r2SCAN meta-GGA gives Cd-site Ni (Ni_{Cd}) in zinc-blende CdS (#216) a number of singly occupied orbitals in the +1 charge state of 3, a number of singly occupied orbitals in the 0 charge state of 2, a m_loc(Ni), q = +1, PAW-sphere projection of 1.56 Bohr magnetons and a m_loc(Ni), q = 0, PAW-sphere projection of 1.49 Bohr magnetons.
r2SCAN meta-GGA gives Mo on W's site in WO3 (P21/c) (remark: the spin is unsure) a number of singly occupied orbitals in the +2 charge state of 0.0, a number of singly occupied orbitals in the 0 charge state of 0.0 and a number of singly occupied orbitals in the -1 charge state of 1.
r2SCAN meta-GGA predicts that interstitial Au (Au_{i}) in GeSi3 (#115) (an ordered alloy) (remark: the spin is unsure; a lower state may be missing) has a number of singly occupied orbitals in the +1 charge state of 0.0, a number of singly occupied orbitals in the 0 charge state of 1, a number of singly occupied orbitals in the -1 charge state of 0.0 and a m_loc(Au), q = 0, PAW-sphere projection of 0.13 Bohr magnetons.
r2SCAN meta-GGA gives interstitial Cu in HfO2 (Pca21) (remark: the spin is unsure; a lower state may be missing) a number of singly occupied orbitals in the +3 charge state of 0.0, a number of singly occupied orbitals in the +2 charge state of 1, a number of singly occupied orbitals in the +1 charge state of 0.0, a number of singly occupied orbitals in the -1 charge state of 0.0 and a m_loc(Cu), q = +2, PAW-sphere projection of 0.55 Bohr magnetons.
r2SCAN meta-GGA predicts that B-site Ni (Ni_{B}) in zinc-blende BP has a number of singly occupied orbitals in the +1 charge state of 0.0, a number of singly occupied orbitals in the 0 charge state of 1, a number of singly occupied orbitals in the -2 charge state of 1, a m_loc(Ni), q = 0, PAW-sphere projection of 0.43 Bohr magnetons and a m_loc(Ni), q = -2, PAW-sphere projection of 0.43 Bohr magnetons.
r2SCAN meta-GGA predicts that Si-site Ba (Ba_{Si}) in beta-Si3N4 has a number of singly occupied orbitals in the -1 charge state of 1 and a number of singly occupied orbitals in the -2 charge state of 0.0.
r2SCAN meta-GGA predicts that interstitial Co (Co_{i}) in B4C (#8) (remark: a lower state may be missing) has a number of singly occupied orbitals in the +2 charge state of 3, a number of singly occupied orbitals in the +1 charge state of 2, a number of singly occupied orbitals in the 0 charge state of 1, a number of singly occupied orbitals in the -1 charge state of 0.0, a m_loc(Co), q = +2, PAW-sphere projection of 1.96 Bohr magnetons and a m_loc(Co), q = +1, PAW-sphere projection of 1.38 Bohr magnetons.
r2SCAN meta-GGA gives interstitial H (H_{i}) in B-Nb2O5 (#15) (remark: a lower state may be missing) a number of singly occupied orbitals in the +1 charge state of 0.0 and a number of singly occupied orbitals in the 0 charge state of 1.
r2SCAN meta-GGA predicts that interstitial Cl in cubic Y2O3 (Ia-3) (remark: a lower state may be missing; the guest may have taken a host atom's site) has a number of singly occupied orbitals in the +1 charge state of 0.0 and a number of singly occupied orbitals in the -1 charge state of 0.0.
r²SCAN+rVV10 predicts that interstitial B (B_{i}) in 2H-MoSe2 (#194) (remark: the spin is unsure; a lower state may be missing) has a number of singly occupied orbitals in the +1 charge state of 0.0, a number of singly occupied orbitals in the 0 charge state of 1, a number of singly occupied orbitals in the -1 charge state of 0.0 and a m_loc(B), q = 0, PAW-sphere projection of 0.04 Bohr magnetons.
r²SCAN+rVV10 gives interstitial P (P_{i}) in cubic ZnTe (remark: a lower state may be missing) a number of singly occupied orbitals in the +1 charge state of 0.0, a number of singly occupied orbitals in the 0 charge state of 1 and a number of singly occupied orbitals in the -1 charge state of 0.0.
r2SCAN meta-GGA predicts that interstitial As (As_{i}) in lead zirconium titanium oxide Pb2ZrTiO6 (#160) (remark: the spin is unsure; a lower state may be missing) has a number of singly occupied orbitals in the +5 charge state of 0.0, a number of singly occupied orbitals in the +3 charge state of 0.0, a number of singly occupied orbitals in the +2 charge state of 1, a number of singly occupied orbitals in the +1 charge state of 0.0, a number of singly occupied orbitals in the -1 charge state of 0.0 and a m_loc(As), q = +2, PAW-sphere projection of 0.24 Bohr magnetons.
r2SCAN meta-GGA gives interstitial P in zinc-blende GaAs (F-43m) (remark: the spin is unsure; a lower state may be missing) a number of singly occupied orbitals in the +1 charge state of 0.0, a number of singly occupied orbitals in the 0 charge state of 1, a number of singly occupied orbitals in the -1 charge state of 0.0 and a m_loc(P), q = 0, PAW-sphere projection of 0.15 Bohr magnetons.
r²SCAN+rVV10 predicts that Ge-site In (In_{Ge}) in cristobalite-like GeSe2 (#122) has a number of singly occupied orbitals in the 0 charge state of 1 and a number of singly occupied orbitals in the -1 charge state of 0.0.
r2SCAN meta-GGA gives Al-site Ta (Ta_{Al}) in gallium aluminum nitride GaAl7N8 (#8) (an ordered alloy, on the 4b site with 4 N neighbours at a mean 1.89 Å) (remark: the spin is unsure) a number of singly occupied orbitals in the +2 charge state of 0.0, a number of singly occupied orbitals in the +1 charge state of 1, a number of singly occupied orbitals in the 0 charge state of 2, a m_loc(Ta), q = +1, PAW-sphere projection of 0.63 Bohr magnetons and a m_loc(Ta), q = 0, PAW-sphere projection of 1.19 Bohr magnetons.
r2SCAN meta-GGA predicts that Al-site Ta (Ta_{Al}) in yttrium aluminum nitride YAl3N4 (#8) (an ordered alloy, on the 2a site with 4 N neighbours at a mean 1.95 Å) (remark: the spin is unsure) has a number of singly occupied orbitals in the +2 charge state of 0.0, a number of singly occupied orbitals in the +1 charge state of 1, a number of singly occupied orbitals in the 0 charge state of 0.0 and a m_loc(Ta), q = +1, PAW-sphere projection of 0.47 Bohr magnetons.
r2SCAN meta-GGA gives C-site F (F_{C}) in 4H-SiC (on the 2b site with 4 Si neighbours at a mean 1.88 Å) a number of singly occupied orbitals in the +3 charge state of 0.0, a number of singly occupied orbitals in the +2 charge state of 1, a number of singly occupied orbitals in the +1 charge state of 0.0, a number of singly occupied orbitals in the 0 charge state of 1, a number of singly occupied orbitals in the -1 charge state of 0.0 and a m_loc(F), q = +2, PAW-sphere projection of 0.04 Bohr magnetons.
r2SCAN meta-GGA gives interstitial Pd (Pd_{i}) in B-Ta2O5 (#15) (remark: the spin is unsure; a lower state may be missing) a number of singly occupied orbitals in the +4 charge state of 0.0, a number of singly occupied orbitals in the +3 charge state of 1, a number of singly occupied orbitals in the +1 charge state of 1, a number of singly occupied orbitals in the 0 charge state of 0.0, a m_loc(Pd), q = +3, PAW-sphere projection of 0.57 Bohr magnetons and a m_loc(Pd), q = +1, PAW-sphere projection of 0.72 Bohr magnetons.
r2SCAN meta-GGA predicts that Ni at a substitutional site (Ni_{Ge}) in alpha-Ge has a number of singly occupied orbitals in the 0 charge state of 0.0, a number of singly occupied orbitals in the -1 charge state of 1, a number of singly occupied orbitals in the -2 charge state of 0.0 and a m_loc(Ni), q = -1, PAW-sphere projection of 0.45 Bohr magnetons.
r2SCAN meta-GGA predicts that interstitial As (As_{i}) in hafnium zirconium oxide HfZrO4 (#65) (remark: the spin is unsure; a lower state may be missing) has a number of singly occupied orbitals in the +5 charge state of 0.0, a number of singly occupied orbitals in the -1 charge state of 0.0, a number of singly occupied orbitals in the -3 charge state of 0.0, a number of singly occupied orbitals in the -4 charge state of 1, a number of singly occupied orbitals in the -5 charge state of 0.0 and a m_loc(As), q = -4, PAW-sphere projection of -0.02 Bohr magnetons.
r2SCAN meta-GGA gives Ti-site Zn (Zn_{Ti}) in tetragonal perovskite PbTiO3 a number of singly occupied orbitals in the -1 charge state of 1 and a number of singly occupied orbitals in the -2 charge state of 0.0.
r2SCAN meta-GGA predicts that Hf on B's site in BN (F-43m) has a number of singly occupied orbitals in the +1 charge state of 0.0 and a number of singly occupied orbitals in the 0 charge state of 1.
r²SCAN+rVV10 predicts that Pd on Ge's site in α-GeTe (R3m) (remark: the spin is unsure) has a number of singly occupied orbitals in the -1 charge state of 1.
r2SCAN meta-GGA predicts that Zn-site Na (Na_{Zn}) in zinc indium gallium oxide ZnInGaO4 (#160) has a number of singly occupied orbitals in the 0 charge state of 1 and a number of singly occupied orbitals in the -1 charge state of 0.0.
r²SCAN+rVV10 predicts that Se-site F (F_{Se}) in α-As2Se3 (on the 4e site with 2 As neighbours at a mean 2.41 Å) has a number of singly occupied orbitals in the +1 charge state of 0.0, a number of singly occupied orbitals in the 0 charge state of 1, a number of singly occupied orbitals in the -1 charge state of 0.0 and a m_loc(F), q = 0, PAW-sphere projection of 0.01 Bohr magnetons.
r2SCAN meta-GGA gives Ga-site Cu (Cu_{Ga}) in zinc-blende GaP (#216) (remark: the spin is unsure) a number of singly occupied orbitals in the -1 charge state of 1, a number of singly occupied orbitals in the -2 charge state of 0.0 and a m_loc(Cu), q = -1, PAW-sphere projection of 0.20 Bohr magnetons.
r2SCAN meta-GGA gives Ba-site Cu (Cu_{Ba}) in rhombohedral BaTiO3 (remark: the spin is unsure) a number of singly occupied orbitals in the +1 charge state of 0.0, a number of singly occupied orbitals in the 0 charge state of 1, a number of singly occupied orbitals in the -1 charge state of 0.0 and a m_loc(Cu), q = 0, PAW-sphere projection of 0.59 Bohr magnetons.
r²SCAN+rVV10 gives interstitial As (As_{i}) in ZB InP (remark: the spin is unsure; a lower state may be missing; the guest may have taken a host atom's site) a number of singly occupied orbitals in the +2 charge state of 1, a number of singly occupied orbitals in the +1 charge state of 0.0, a number of singly occupied orbitals in the 0 charge state of 1, a m_loc(As), q = +2, PAW-sphere projection of 0.04 Bohr magnetons and a m_loc(As), q = 0, PAW-sphere projection of 0.01 Bohr magnetons.
r2SCAN meta-GGA predicts that La-site Rh (Rh_{La}) in hexagonal La2O3 (#164) (remark: the spin is unsure) has a number of singly occupied orbitals in the +5 charge state of 3, a number of singly occupied orbitals in the +3 charge state of 3, a number of singly occupied orbitals in the +2 charge state of 2, a number of singly occupied orbitals in the +1 charge state of 3, a number of singly occupied orbitals in the 0 charge state of 2 and a number of singly occupied orbitals in the -1 charge state of 1.
r2SCAN meta-GGA gives Sc-site Mo (Mo_{Sc}) in cubic Sc2O3 (#206) (on the 8a site with 6 O neighbours at a mean 2.12 Å) (remark: the spin is unsure) a number of singly occupied orbitals in the +3 charge state of 0.0, a number of singly occupied orbitals in the +2 charge state of 1, a number of singly occupied orbitals in the +1 charge state of 2, a number of singly occupied orbitals in the 0 charge state of 3, a number of singly occupied orbitals in the -1 charge state of 2 and a m_loc(Mo), q = +2, PAW-sphere projection of 0.82 Bohr magnetons.
r2SCAN meta-GGA gives Be on In's site in bixbyite In2O3 (Ia-3) (on the 24d site with 6 O neighbours at a mean 2.19 Å) a number of singly occupied orbitals in the +3 charge state of 0.0, a number of singly occupied orbitals in the +2 charge state of 1, a number of singly occupied orbitals in the +1 charge state of 0.0, a number of singly occupied orbitals in the -1 charge state of 0.0 and a m_loc(Be), q = +2, PAW-sphere projection of -0.01 Bohr magnetons.
r²SCAN+rVV10 gives Ga-site Hf (Hf_{Ga}) in zinc-blende GaSb (#216) (remark: the spin is unsure) a number of singly occupied orbitals in the +1 charge state of 0.0, a number of singly occupied orbitals in the 0 charge state of 1, a number of singly occupied orbitals in the -1 charge state of 2, a m_loc(Hf), q = 0, PAW-sphere projection of 0.40 Bohr magnetons and a m_loc(Hf), q = -1, PAW-sphere projection of 0.67 Bohr magnetons.